First-principles data

Nb(CH3O)5 adsorbed on Si-terminated NbSi2(10-12) | detailed balance with unit sticking on optB88-vdW//rev-vdW-DF2 (remark: the same calculation in rev-vdW-DF2 missed its lab check on binding energies) | lg(k_des/s⁻¹) at T = 200 °C -3.0 | lg(k_des/s⁻¹) at T = 300 °C 1.4 | lg(k_des/s⁻¹) at T = 400 °C 4.5
monoclinic (P21/c) HfO2 with Gd on 6.25% of the cation sites and compensating vacancies on 1.56% of the O sites, clamped to the polar phase's (001) plane at -1% biaxial strain, in its own lowest orientation, one quasi-random Hf30Gd2O63 cell | r2SCAN (remark: not checked against measurements; 4f levels left out) | calculated energy band gap (counting any defect levels) 4.39 eV
polar orthorhombic (Pca21) ZrO2 with Al on 6.25% of the cation sites and compensating vacancies on 1.56% of the O sites, stress-free, one quasi-random Zr30Al2O63 cell, lowest unconstrained path found for polarization reversal in 32 formula units | r2SCAN+rVV10 (remark: not checked against measurements) | switching barrier Eb 23.9 meV per formula unit
amorphous Al2O3 with 7.2 OH per nm², reaction O-H* + MoO2Cl2 → O-MoO2Cl* + HCl at a full inhibitor layer of hexanethiol (bound by HexSH + OH* → C6H13S* + H2O; 4.5 per nm²), less one molecule per cell,, 1.11 nm² cell, gas at 10 Pa | transition-state theory on rev-vdW-DF2//r2SCAN+rVV10 (remark: not checked against measurements; from a constrained structure, not a true saddle; one patch of a glass that a learned potential made; the separated products may be too high; the slab has a lower form; with estimated vibrations) | lg(r_net / s⁻¹) per site, competing pathways excluded, T = 250 °C -6.4 | lg(r_net / s⁻¹) per site, competing pathways excluded, T = 400 °C -5.0 | lg(r_net / s⁻¹) per site, competing pathways excluded, T = 550 °C -4.1
monoclinic HfO2 in P2_1/c, monoclinic, W_Hf, total magnetization (μB): 2 for q = 0, 3 for q = -1 | DD-r2SCAN (remark: such values missed their lab check) | vertical photoionisation energy for electron release from charge state -1 2.72 eV
In-Ga-Zn oxide (amorphous, 2:1:3 metal atomic ratio), Zn atom (bonded to 4 O; 3.34 Å from the defect) at an O vacancy holding one H (charge -1; as H on metal; the missing O was bonded to 1 In, 2 Ga and 1 Zn; nearest metals Ga at 1.3 Å, In at 1.7 Å, Zn at 2.7 Å, Ga at 3.1 Å and Zn at 3.3 Å) | LAK on r2SCAN geometries (remark: such values missed their lab check; a learned potential made the glass; metals trap two of the electrons, and in HSE06 such forms are almost never as stable as charge +1) | electric quadrupole interaction constant C_Q(⁶⁷Zn) 16.3 MHz
H/Si(110) at a coverage of one H on every top-layer Si atom, etch step (*Si)(*SiH)SiH2 + H(g) → (*Si)SiH3 + *SiH• (H• breaking the Si-Si chain bond; once the site has reacted with 1 H2), simulation cell of 1.25 nm² | HSE06-D3(BJ)//r2SCAN+rVV10 (remark: this method missed its lab check on barriers; no saddle was found; other bonds change too; semilocal DFT tends to lower or remove radicals' barriers) | kinetic barrier from the starting point of the reaction pathway 1.36 eV
In-Ga-Zn oxide (amorphous, 2:2:1 metal atomic ratio), O atom (bonded to 3 In and 1 Ga; 3.76 Å from the defect) at interstitial H (charge -1; as a hydroxyl; nearest metals Ga at 2.6 Å, In at 2.6 Å, Ga at 2.6 Å, In at 2.7 Å and Ga at 3.1 Å) | r2SCAN (remark: not checked against measurements; a learned potential made the glass; it may ionize in a larger cell; metals trap two of the electrons, and in HSE06 such forms are almost never as stable as charge +1; without the cell's charged background, about 0.2 eV higher per unit of positive charge; with the core hole its sign may differ) | O 1s XPS binding energy shift (initial-state approximation) referenced to the mean of all O sites in the defect-free film 0.21 eV | initial-state chemical shift of the O 1s XPS binding energy from the same atom's defect-free value -0.05 eV
gas-phase reaction SnCl3(NHtBu) → SnCl3 + NHtBu | CCSD(T)//PBE0-D3(BJ) (remark: not checked against measurements) | bond dissociation enthalpy at 298 K 290.4 kJ/mol
the reaction CH3CH* → CH3* + CH* on Al-terminated Al3Ta(110) | harmonic transition-state theory on RPBE//rev-vdW-DF2 | 200 °C forward rate constant, log10(k/s⁻¹) -3.1 | 300 °C forward rate constant, log10(k/s⁻¹) -0.2 | 400 °C forward rate constant, log10(k/s⁻¹) 1.8 | log₁₀(k_−1/s⁻¹), reverse step, per site with θ = 1 for each reacting adsorbate, T = 300 °C 0.5
CH3CH2CH adsorbed on Si-terminated TaSi2(10-12) | RPBE//rev-vdW-DF2 (remark: the same calculation in rev-vdW-DF2 missed its lab check) | formation energy relative to CH4(g) and H2(g) 2.76 eV
K_Ta in a-Ta36Si14N50, mean across local environments, one per site | r2SCAN (remark: a learned potential made the glass) | Bader charge of K 0.66 e | atomic volume of K from Bader analysis 13.0 Å3 | magnetic moment of K 0.0 μB | shortest interatomic distance from K 2.41 Å
amorphous Si3N4 bearing 4.3 fluorine atoms and 4.3 NH groups per square nanometer, reaction Ru(tmm)(CO)3 → Ru(tmm)(CO)2* + CO (Ru(tmm)(CO)3 = tricarbonyl(trimethylenemethane)ruthenium), A = 1.16 nm² per cell | r2SCAN+rVV10 (remark: its edge-sharing tetrahedra may be unusually reactive; one patch of a glass that a learned potential made; the slab has a lower form) | d_Ru-N (new bond, product state) 2.38 Å
Ta:HfO2, monoclinic P21/c, with Ta on 12.5% and compensating vacancies on 3.12% of the cation sites, unstressed, disorder represented by a single Hf27Ta4O64 quasirandom cell | LDA | mean static k value at fixed strain 18.1 | lowest principal clamped static permittivity ε^S 14.8 | middle principal static relative permittivity at fixed strain 19.0 | largest principal static dielectric constant at fixed strain 20.4
bare W(110), reaction MoCl5 → MoCl4* + Cl* at a full inhibitor layer of C6H6 (bound by C6H6 → C6H5* + ½ H2; 2.7 per nm²), less one molecule per cell,, 1.48 nm² cell, gas at 10 Pa | transition-state theory on r2SCAN+rVV10 (remark: not checked against measurements; from a constrained structure, not a true saddle; with estimated vibrations) | log10 of the first-order pre-exponential factor for reaction of the adsorbed species in s⁻¹ at 400 °C 13.2 | log10 k_fwd (k_fwd in s⁻¹, adsorbed reactant) at 400 °C 10.5
aqueous cleavage of the Si-O bond of SiF3-OSi(CH3)3 (a cluster model of a silylated oxide or low-k film) by water (helped by H3PO4), explicit solvation by 3 further H2O, 1 mol dm⁻³ etchant, by an associative mechanism | r2SCAN-D4/SMD//B3LYP-D4 (remark: this method missed its lab check) | ΔG‡ of TS4 (Si–O bond scission) measured from the separated reactants at 25 °C 53.3 kJ/mol | product-complex free energy at 25 °C, referenced to the free reactants 22.2 kJ/mol
t-ZrO2:Ca (P42/nmc) with 3.12% Ca on the cation sublattice and 1.56% charge-compensating V_O on the O sublattice, epitaxial constraint: polar phase (111), biaxial strain +2%, orientation of lowest energy for this phase, 1 SQS, Zr31CaO63 | r2SCAN+rVV10 (remark: this method missed its lab check; the tetragonal cell is distorted, and is tetragonal only on average) | energy relative to the polar orthorhombic Pca2_1 film 9.8 meV per formula unit
HfZrO4 in Pc, F on O's site, an ordered alloy, in its lowest form at each charge | HSE06 (remark: the supercell may bias an open shell's anisotropy; its two charges lie on unlike sites or axes; a charge isn't stable at this strain; not checked against measurements) | (+1/0) charge transition level above the VBM at -2% biaxial strain in the (001) plane 5.288 eV
gas-phase dissociation GaMeF → GaMe + F | r2SCAN-D4//ωB97X-D3(BJ) (remark: not checked against measurements) | dissociation energy at 0 K 4.25 eV
dipolar dissociation (DD) channel e⁻ + GeF2(OH)2 → F⁻ + [GeF(OH)2]⁺ + e⁻ (gas phase) | ωB97M-V//ωB97X-D3(BJ) (remark: not checked against measurements) | thermodynamic threshold energy at 0 K 10.44 eV
F_O in amorphous In-Ga-Zn-O (In:Ga:Zn = 5:1:3), nearest neighbors of the original O atom: Zn (1.99 Å), In (2.08 Å), Zn (2.12 Å), In (2.19 Å) | HISS (remark: a learned potential made the glass; not checked against measurements; one site in one model; may include the glass's own relaxation) | Ec − ε(−/+) -0.61 eV
reaction of adsorbed MoOCl4 with adsorbed Si to form adsorbed MoOCl3 and adsorbed SiCl on the Si-terminated (110) facet of Mo5Si3 | rev-vdW-DF2 (remark: this method puts whole depositions too far uphill; a bond is so stretched that an adsorbate may be little more than its pieces) | surface reaction energy ΔE, each adsorbate in its own cell -1.05 eV
wurtzite AlN in P6_3mc, hexagonal, Mg_Al, most stable geometry for each charge state | HSE06 (remark: not checked against measurements) | hydrostatic strain-induced shift in formation energy for charge state q = -1 at ΔV/V = -1.5%, with EF at the valence band maximum 98 meV | hydrostatic strain-induced shift in formation energy for charge state q = -1 at ΔV/V = +1.5%, with EF at the valence band maximum -100 meV | ΔE_form (-2% biaxial strain, (001) plane, q = -1, EF at VBM) 400 meV | ΔE_form (+2% biaxial strain, (001) plane, q = -1, EF at VBM) -431 meV | change in defect formation energy at -1% strain under uniaxial stress along [100], charge state -1, Fermi level at the VBM 76 meV | change in defect formation energy at +1% strain under uniaxial stress along [100], charge state -1, Fermi level at the VBM -79 meV
atomic H adsorbed on Al/Ni-terminated NiAl(110) precovered with 2.4 (Cp) per nm², in-plane cell area 1.64 nm² | rev-vdW-DF2 (remark: the search may have missed a lower arrangement of the layer) | Bader charge on the adsorbate (net) -0.46 e | adsorption-induced work function change -0.01 eV | largest harmonic frequency of the adsorbed species 1126 1/cm
oxygen vacancy (V_O) close to the interface between amorphous HfO2 and amorphous Al2O3, interface 2, depth 1.0 Å into a-Al2O3, CN(Al) = 2, CN(Hf) = 1 | HISS (remark: one site in one model; a metastable level in HSE06; the same calculation in HSE06 missed its lab check) | (+1/0) charge transition level above the a-HfO2 VBM 4.06 eV
In2O3 with an amorphous structure, O atom (bonded to 4 In; 2.96 Å from the defect) at an O vacancy (charge 0; the missing O was bonded to 3 In; nearest metals In at 1.7 Å, In at 2.1 Å, In at 2.3 Å, In at 3.3 Å and In at 4.0 Å) | r2SCAN (remark: such values missed their lab check; a learned potential made the glass; the structure isn't a minimum in HSE06; it may ionize in a larger cell) | nuclear quadrupole coupling constant C_Q of ¹⁷O 1.00 MHz | asymmetry parameter of the nuclear quadrupole interaction 0.17
wurtzite AlN co-doped with Zn (8.33% of cation sites) and Ta (4.17% of cation sites), zero external stress, random alloy modelled by one Al42Zn4Ta2N48 SQS, no domain walls | r2SCAN+rVV10 (remark: not checked against measurements) | e33 1.58 C/m² | e31 -0.57 C/m² | e15 -0.30 C/m² | e31,f -1.09 C/m²
ZnInGaO4 in R3m, rhombohedral, Pb_Zn | r2SCAN | shortest Pb–O separation, defect charge +2 2.05 Å | Pb displacement from the ideal lattice site, charge state +2 0.02 Å | shortest Pb–O separation, defect charge +1 2.15 Å | Pb displacement from the ideal lattice site, charge state +1 0.06 Å | shortest Pb–O separation, defect charge 0 2.25 Å | Pb displacement from the ideal lattice site, charge state 0 0.14 Å
4H-SiC in P6_3mc, hexagonal, W_Si, 4H polytype, charge +2, on the Si site with 4 C at 1.88 to 1.89 Å, atom: Si with 4 C at 1.87 to 1.93 Å, 3.2 Å from the defect | HSE06 ΔSCF on r2SCAN geometries (remark: such values missed their lab check; the frozen core may make Si's shifts 10 to 20% too large) | ΔEB(Si 2p) relative to the same site in the perfect lattice 0.95 eV | Si 2p XPS chemical shift vs. the mean of all silicon sites in the defect-free crystal 0.97 eV
wurtzite AlN co-doped with Mg (12.5% of cation sites) and Zr (12.5% of cation sites), zero external stress, random alloy modelled by one Al36Mg6Zr6N48 SQS, no domain walls | r2SCAN+rVV10 (remark: this method missed its lab check) | piezoelectric charge constant d33 15.1 pm/V | piezoelectric charge constant d31 -5.4 pm/V | piezoelectric charge constant d15 -2.7 pm/V | effective d33,f of a film clamped by its substrate, along c 9.83 pm/V
rutile TiO2 with 2 Ga_Ti and 1 V_O per 8-f.u. cell, film orientation: (101), in-plane lattice: clamped to MoO2, space group: P1, configuration: lowest in energy found, axes: ideal rutile cell | r2SCAN+rVV10 (remark: this method missed its lab check; for one orientation of the dopants; r2SCAN+rVV10 missed a lab check of how strain shifts anatase's soft mode; undoped rutile TiO2 comes out much too soft) | frequency of the soft mode polarized along a 75 1/cm | wavenumber of the soft transverse optical phonon polarised along b 75 1/cm | soft-mode frequency ωs in the c direction 130 1/cm | proportion of the ionic dielectric response along a arising from the soft phonon 0.14 | soft-mode fraction of the ionic dielectric tensor component ε_ion,bb 0.13 | soft-mode fraction of the ionic dielectric tensor component ε_ion,cc 0.37
tetragonal BaTiO3 in P4mm, Mg on Ba's site | r2SCAN with HSE06 band edges (remark: the perfect host is probably unstable at 0 K; a further charge may be stable) | lowest charge state that is stable 0.00 e